Calculated properties

crystal	symmetry	case	functional	remark	formation energy E_f [eV]
Hf2Pd	Fd-3m	neutral Pd antisite on the Hf site (Pd_{Hf}) (14-fold site), 24-atom simulation cell, Hf-rich chemical potentials	r2SCAN	-	1.0
CdHg4As2I4	P21	neutral As-on-Hg antisite (site 3 of 4), 44-atom cell, from the pure elements	LDA	doubtful: it includes the strain energy of another functional's geometry	1.5
Br6CaRb4	R-3c	neutral Ca vacancy (V_{Ca}), 44-atom cell, μ_i = μ_i(pure element)	MACE-MPA-0 (machine-learned potential)	-	6.0
Li5IrO4	C2/m	neutral Li vacancy (site 2 of 3), 30-atom cell, from the pure elements	r2SCAN	doubtful: it includes the strain energy of another functional's geometry	2.6
Ba4Ga2O	P21/m	neutral Ga vacancy (V_{Ga}) (6-fold site), 28-atom cell, μ_i = μ_i(pure element)	LDA	doubtful: it includes the strain energy of another functional's geometry	1.4
Cd2SSe	P-1	neutral Se vacancy (site 2 of 2), 36-atom cell, from the pure elements	r2SCAN+D4+SOC	doubtful: it includes the strain energy of another functional's geometry	2.5
CGe3Sn2	Cm	neutral Ge vacancy (V_{Ge}) (next to 1 C), 30-atom cell, μ_i = μ_i(pure element)	r2SCAN+rVV10	doubtful: it includes the strain energy of another functional's geometry	0.7
C2Nb4SSn	P-6m2	neutral C antisite on the S site (C_{S}), 32-atom cell, μ_i = μ_i(pure element)	r2SCAN	-	2.0
Pt3S3Se5Ti	Cm	neutral Se vacancy (V_{Se}) (site 5 of 5), 24-atom cell, μ_i = μ_i(pure element)	r2SCAN+D3(BJ)	-	2.0
RuSi3Th	I4mm	neutral Si vacancy (V_{Si}) (5-fold site), 25-atom cell, μ_i = μ_i(pure element)	r2SCAN	-	1.8
Mn4NbW	F-43m	neutral Nb antisite on the W site (Nb_{W}), 24-atom cell, μ_i = μ_i(pure element)	PET-OMat-S (machine-learned potential)	-	-0.2
AlCrMnO4 spinel	Imma	neutral Mn vacancy (V_{Mn}), 28-atom cell, μ_i = μ_i(pure element)	r2SCAN	-	5.1
Br3Cs5I2	C2/m	neutral F interstitial (F_{i}), 30-atom cell, μ_i = μ_i(pure element)	vdW-DF2	doubtful: it includes the strain energy of another functional's geometry	-1.6
Cu7In	Fm-3m	neutral In vacancy (V_{In}), 32-atom simulation cell, In-rich chemical potentials	PET-OMat-S (machine-learned potential)	-	1.0
Pt3S5Te	-	neutral S vacancy (V_{S}) (site 5 of 5) in a sheet, 27-atom cell, μ_i = μ_i(pure element)	MACE-MPA-0 (machine-learned potential)	-	2.1
GaTe5Y6	C2/m	neutral Y vacancy (V_{Y}) (site 1 of 2), 36-atom cell, μ_i = μ_i(pure element)	HSE06	doubtful: it includes the strain energy of another functional's geometry	1.5